Computed values

crystal & system & functional & remark & result \\
\hline
aqueous cleavage of the Sn-O bond of Sn(OH)3-OSn(OH)2CH3 (a cluster model of a tin-oxo resist) by acid hydrolysis with H3O⁺ & with 3 extra water molecules treated explicitly, 1 mol L⁻¹ etchant, via hydrolysis & ωB97M-V/SMD//B3LYP-D4 & this method missed its lab check; includes the metal's uptake of water; the metal may hold too few waters; forms with a further bridge, which can be much lower, were left out & TS electronic energy relative to free reactants (Sn-O bond breaking) -114.9 kJ/mol \\
the aqueous oxidation of the Ge-H bond of GeH(SiH3)2-H (a cluster model of SiGe) by H2O2 with HF & 3 further explicit waters, etchant at 1 mol/L, its parts already together, one-step oxidation & ωB97M-V/SMD//B3LYP-D4 & this method missed its lab check; probably too high, as this functional overestimates saddles with a long O-O bond & electronic energy of the transition state relative to the separated reactants (Ge-O forms, H-O forms, Ge-H breaks, O-O breaks and H transfer) 111.6 kJ/mol \\